crystal & theory & mean absorption cross section per unit volume of a small sphere in water at wavelengths from 700 to 1350 nm [μm² per μm³] & mean absorption cross section per unit volume of a small sphere in water at wavelengths from 400 to 700 nm [μm² per μm³] \\
\hline
Ruddlesden-Popper Sr$_{3}$Mo$_{2}$O$_{7}$ & r2SCAN & 15.9 & 20.1 \\